Calculated properties

Task: estimate the r2SCAN ΔSCF on r2SCAN+rVV10 geometries result for a surface Hf atom (bonded to 6 O, and to N of the adsorbate; 1.7 Å below the adsorbate-free surface's top heavy atom; one of 2 alike) beside intact adsorbed Hf(NMe2)4 on hydroxyl-covered monoclinic HfO2(-111) with OH densities of 2.3 nm⁻² (terminal) and 2.3 nm⁻² (bridging) (adsorbed at a surface density of 0.76 × 10¹⁴ per cm²) (remark: its lab check passed, but had no case like this; at best metastable, as a reacted form is lower; less sure for a transition metal in a compound).
Answer: XPS chemical shift of Hf 4f7/2 from the substrate component -0.04 eV, initial-state Hf 4f7/2 chemical shift referenced to the substrate signal -0.01 eV and relaxation contribution to the Hf 4f7/2 chemical shift with respect to the substrate peak -0.03 eV